Formula & System & Theory & Remark & Core-level Ti 2p binding-energy shift (relative to the same atom without the defect) [eV] \\
\hline
monoclinic HfO2(010) sandwiched between TiN(001) electrodes with an excess of 3.7 O atoms/nm² & Ti atom (bonded to 1 H at 1.97 Å and 5 N at 2.02 to 2.17 Å; bonded to the added H; 4.1 Å into the electrode from the electrode's outer plane) at interstitial H (2.7 Å into the electrode from the electrode's outer plane) in a stack & LAK ΔSCF on r2SCAN geometries & atoms' shifts narrowly missed their lab check; one small model of the interface & -0.19 \\